Simulation summary

121Sb Mössbauer spectroscopy of Zr6MnSb2 (P-62m, No. 189) was studied in r²SCAN, where its Sb Mössbauer isomer shift with respect to InSb equals 2.14 mm/s, its antimony nuclear quadrupole coupling e²Qq equals -0.99 mm/s, its electric field gradient V_zz at Sb equals 2.25 ×10²¹ V/m² and its EFG asymmetry parameter η at the Sb site equals 0.04.
121Sb Mössbauer spectroscopy of Sr6Sb2AsP (P2_1/c, No. 14) was studied in r2SCAN+rVV10, where its Sb Mössbauer isomer shift with respect to InSb equals 1.17 mm/s, its antimony nuclear quadrupole coupling e²Qq equals 2.28 mm/s, its electric field gradient V_zz at Sb equals -5.19 ×10²¹ V/m² and its EFG asymmetry parameter η at the Sb site equals 0.38.
Within r²SCAN, 121Sb Mössbauer spectroscopy of LaNiSb (F-43m, No. 216) is found to have a Sb Mössbauer isomer shift with respect to InSb of 1.24 mm/s and an antimony nuclear quadrupole coupling e²Qq of 0.00 mm/s.
Within r2SCAN+rVV10, 121Sb Mössbauer spectroscopy of CrSbTe3 (Pnma, No. 62) is found to have a Sb Mössbauer isomer shift with respect to InSb of -4.99 mm/s, an antimony nuclear quadrupole coupling e²Qq of 6.36 mm/s, an electric field gradient V_zz at Sb of -14.5 ×10²¹ V/m² and an EFG asymmetry parameter η at the Sb site of 0.29.
Within r²SCAN, 121Sb Mössbauer spectroscopy of Sc2SbSe (Pmmn, No. 59) is found to have a Sb Mössbauer isomer shift with respect to InSb of 1.48 mm/s, an antimony nuclear quadrupole coupling e²Qq of -0.77 mm/s, an electric field gradient V_zz at Sb of 1.77 ×10²¹ V/m² and an EFG asymmetry parameter η at the Sb site of 0.56.
Within r2SCAN+rVV10, the 121Sb Mössbauer spectrum of TiSb3S8 (R-3m) is found to have a Sb Mössbauer isomer shift with respect to InSb of -2.61 mm/s, an antimony nuclear quadrupole coupling e²Qq of 1.04 mm/s, an electric field gradient V_zz at Sb of -2.36 ×10²¹ V/m² and an EFG asymmetry parameter η at the Sb site of 0.61.
Within r2SCAN+rVV10, 121Sb Mössbauer spectroscopy of USbTe (P4/nmm, No. 129) is found to have a Sb Mössbauer isomer shift with respect to InSb of -0.78 mm/s, an antimony nuclear quadrupole coupling e²Qq of 17.43 mm/s, an electric field gradient V_zz at Sb of -39.8 ×10²¹ V/m² and an EFG asymmetry parameter η at the Sb site of 0.00.
Within r²SCAN, 121Sb Mössbauer spectroscopy of Hf3TaSb (C2/m, No. 12) is found to have a Sb Mössbauer isomer shift with respect to InSb of 2.25 mm/s, an antimony nuclear quadrupole coupling e²Qq of -4.64 mm/s, an electric field gradient V_zz at Sb of 10.6 ×10²¹ V/m² and an EFG asymmetry parameter η at the Sb site of 0.10.
121Sb Mössbauer spectroscopy of Ca2AuSb (Amm2, No. 38) was studied in r2SCAN+rVV10, where its Sb Mössbauer isomer shift with respect to InSb equals 1.21 mm/s, its antimony nuclear quadrupole coupling e²Qq equals 6.34 mm/s, its electric field gradient V_zz at Sb equals -14.5 ×10²¹ V/m² and its EFG asymmetry parameter η at the Sb site equals 0.39.
Within r²SCAN, 121Sb Mössbauer spectroscopy of Mn6SbO12 (R-3, No. 148) is found to have a Sb Mössbauer isomer shift with respect to InSb of 7.87 mm/s, an antimony nuclear quadrupole coupling e²Qq of -0.89 mm/s, an electric field gradient V_zz at Sb of 2.03 ×10²¹ V/m² and an EFG asymmetry parameter η at the Sb site of 0.00.
121Sb Mössbauer spectroscopy of TiBiSb (Fmmm, No. 69) was studied in r²SCAN, where its Sb Mössbauer isomer shift with respect to InSb equals -0.50 mm/s, its antimony nuclear quadrupole coupling e²Qq equals 7.91 mm/s, its electric field gradient V_zz at Sb equals -18.1 ×10²¹ V/m² and its EFG asymmetry parameter η at the Sb site equals 0.84.
121Sb Mössbauer spectroscopy of Pd7GeSb2 (I4/mmm, No. 139) was studied in r²SCAN, where its Sb Mössbauer isomer shift with respect to InSb equals 1.41 mm/s, its antimony nuclear quadrupole coupling e²Qq equals 4.60 mm/s, its electric field gradient V_zz at Sb equals -10.5 ×10²¹ V/m² and its EFG asymmetry parameter η at the Sb site equals 0.00.
Within r²SCAN, 121Sb Mössbauer spectroscopy of ZrGaSb (Fdd2, No. 43) is found to have a Sb Mössbauer isomer shift with respect to InSb of 0.35 mm/s, an antimony nuclear quadrupole coupling e²Qq of 8.10 mm/s, an electric field gradient V_zz at Sb of -18.5 ×10²¹ V/m² and an EFG asymmetry parameter η at the Sb site of 0.54.
Within r2SCAN+rVV10, 121Sb Mössbauer spectroscopy of CsAgSb2Cl8 (P-1, No. 2) is found to have a Sb Mössbauer isomer shift with respect to InSb of -6.62 mm/s, an antimony nuclear quadrupole coupling e²Qq of 9.57 mm/s, an electric field gradient V_zz at Sb of -21.8 ×10²¹ V/m² and an EFG asymmetry parameter η at the Sb site of 0.41.
The 121Sb Mössbauer spectrum of Ti5CSb3 (P63/mcm) was studied in r²SCAN, where its Sb Mössbauer isomer shift with respect to InSb equals 1.71 mm/s, its antimony nuclear quadrupole coupling e²Qq equals 7.97 mm/s, its electric field gradient V_zz at Sb equals -18.2 ×10²¹ V/m² and its EFG asymmetry parameter η at the Sb site equals 0.76.
The 121Sb Mössbauer spectrum of Ca3SbTe (Cmce) was studied in r2SCAN+rVV10, where its Sb Mössbauer isomer shift with respect to InSb equals 1.53 mm/s, its antimony nuclear quadrupole coupling e²Qq equals -3.45 mm/s, its electric field gradient V_zz at Sb equals 7.88 ×10²¹ V/m² and its EFG asymmetry parameter η at the Sb site equals 0.09.
Within r²SCAN, the 121Sb Mössbauer spectrum of Sc6SbAs3S2 (C2/m) is found to have a Sb Mössbauer isomer shift with respect to InSb of 1.38 mm/s, an antimony nuclear quadrupole coupling e²Qq of 0.63 mm/s, an electric field gradient V_zz at Sb of -1.44 ×10²¹ V/m² and an EFG asymmetry parameter η at the Sb site of 0.12.
Within r2SCAN+rVV10, the 121Sb Mössbauer spectrum of Rb2NaInSb2 (Ibam) is found to have a Sb Mössbauer isomer shift with respect to InSb of 0.51 mm/s, an antimony nuclear quadrupole coupling e²Qq of 10.15 mm/s, an electric field gradient V_zz at Sb of -23.1 ×10²¹ V/m² and an EFG asymmetry parameter η at the Sb site of 0.02.
121Sb Mössbauer spectroscopy of HoMo2SbO9 (C2/c, No. 15) was studied in r²SCAN, where its Sb Mössbauer isomer shift with respect to InSb equals -3.78 mm/s, its antimony nuclear quadrupole coupling e²Qq equals 17.47 mm/s, its electric field gradient V_zz at Sb equals -39.8 ×10²¹ V/m² and its EFG asymmetry parameter η at the Sb site equals 0.06.
121Sb Mössbauer spectroscopy of KSbO2 (C2/c, No. 15) was studied in r²SCAN, where its Sb Mössbauer isomer shift with respect to InSb equals -1.32 mm/s, its antimony nuclear quadrupole coupling e²Qq equals 16.94 mm/s, its electric field gradient V_zz at Sb equals -38.6 ×10²¹ V/m² and its EFG asymmetry parameter η at the Sb site equals 0.58.
121Sb Mössbauer spectroscopy of BiSbO3 (C2/c, No. 15) was studied in r²SCAN, where its Sb Mössbauer isomer shift with respect to InSb equals -2.71 mm/s, its antimony nuclear quadrupole coupling e²Qq equals 17.66 mm/s, its electric field gradient V_zz at Sb equals -40.3 ×10²¹ V/m² and its EFG asymmetry parameter η at the Sb site equals 0.45.
The 121Sb Mössbauer spectrum of Y4AlSb (F-43m) was studied in r²SCAN, where its Sb Mössbauer isomer shift with respect to InSb equals 1.52 mm/s, its antimony nuclear quadrupole coupling e²Qq equals 6.07 mm/s, its electric field gradient V_zz at Sb equals -13.8 ×10²¹ V/m² and its EFG asymmetry parameter η at the Sb site equals 0.00.
The 121Sb Mössbauer spectrum of Mg3Sb2 (R-3c) was studied in r2SCAN+rVV10, where its Sb Mössbauer isomer shift with respect to InSb equals 1.25 mm/s, its antimony nuclear quadrupole coupling e²Qq equals 0.39 mm/s, its electric field gradient V_zz at Sb equals -0.89 ×10²¹ V/m² and its EFG asymmetry parameter η at the Sb site equals 0.00.
The 121Sb Mössbauer spectrum of YScSbSe (R3m) was studied in r2SCAN+rVV10, where its Sb Mössbauer isomer shift with respect to InSb equals 1.40 mm/s, its antimony nuclear quadrupole coupling e²Qq equals 0.25 mm/s, its electric field gradient V_zz at Sb equals -0.57 ×10²¹ V/m² and its EFG asymmetry parameter η at the Sb site equals 0.00.
121Sb Mössbauer spectroscopy of Ba6SbSe2I3 (C2/m, No. 12) was studied in r2SCAN+rVV10, where its Sb Mössbauer isomer shift with respect to InSb equals 1.13 mm/s, its antimony nuclear quadrupole coupling e²Qq equals -1.27 mm/s, its electric field gradient V_zz at Sb equals 2.89 ×10²¹ V/m² and its EFG asymmetry parameter η at the Sb site equals 0.06.
Within r²SCAN, the 121Sb Mössbauer spectrum of SbP4O12 (P21) is found to have a Sb Mössbauer isomer shift with respect to InSb of -3.42 mm/s, an antimony nuclear quadrupole coupling e²Qq of 2.10 mm/s, an electric field gradient V_zz at Sb of -4.79 ×10²¹ V/m² and an EFG asymmetry parameter η at the Sb site of 0.79.
Within r²SCAN, 121Sb Mössbauer spectroscopy of Sr2Pt4Sn3Sb (P-4m2, No. 115) is found to have a Sb Mössbauer isomer shift with respect to InSb of 0.58 mm/s, an antimony nuclear quadrupole coupling e²Qq of 6.34 mm/s, an electric field gradient V_zz at Sb of -14.5 ×10²¹ V/m² and an EFG asymmetry parameter η at the Sb site of 0.00.
Within r²SCAN, 121Sb Mössbauer spectroscopy of ScPd7Sb2 (I4/mmm, No. 139) is found to have a Sb Mössbauer isomer shift with respect to InSb of 1.28 mm/s, an antimony nuclear quadrupole coupling e²Qq of 3.25 mm/s, an electric field gradient V_zz at Sb of -7.41 ×10²¹ V/m² and an EFG asymmetry parameter η at the Sb site of 0.00.
The 121Sb Mössbauer spectrum of Ni2PdSb6 (P-31m) was studied in r²SCAN, where its Sb Mössbauer isomer shift with respect to InSb equals -1.08 mm/s, its antimony nuclear quadrupole coupling e²Qq equals -5.54 mm/s, its electric field gradient V_zz at Sb equals 12.6 ×10²¹ V/m² and its EFG asymmetry parameter η at the Sb site equals 0.58.
121Sb Mössbauer spectroscopy of Y3Mg2Sb3O14 (R-3m, No. 166) was studied in r²SCAN, where its Sb Mössbauer isomer shift with respect to InSb equals 8.28 mm/s, its antimony nuclear quadrupole coupling e²Qq equals 6.75 mm/s, its electric field gradient V_zz at Sb equals -15.4 ×10²¹ V/m² and its EFG asymmetry parameter η at the Sb site equals 0.29.
Within r²SCAN, 121Sb Mössbauer spectroscopy of Sc6Sb2Te3Se (C2/m, No. 12) is found to have a Sb Mössbauer isomer shift with respect to InSb of 1.59 mm/s, an antimony nuclear quadrupole coupling e²Qq of -0.65 mm/s, an electric field gradient V_zz at Sb of 1.47 ×10²¹ V/m² and an EFG asymmetry parameter η at the Sb site of 0.23.
Within r2SCAN+rVV10, 121Sb Mössbauer spectroscopy of Ca4BiSbS (Cmcm, No. 63) is found to have a Sb Mössbauer isomer shift with respect to InSb of 1.37 mm/s, an antimony nuclear quadrupole coupling e²Qq of 4.87 mm/s, an electric field gradient V_zz at Sb of -11.1 ×10²¹ V/m² and an EFG asymmetry parameter η at the Sb site of 0.04.